First-principles data

## Ta4FeP (P4/mcc)
r2SCAN meta-GGA results
remark: the magnetic order is undecided
maximum local magnetic moment: 1.39 μB
magnetization: 0.00 T
abs(P(EF)): 0.0 %
energy of the lowest non-ferromagnetic order relative to the ferromagnetic state: -2 meV per magnetic atom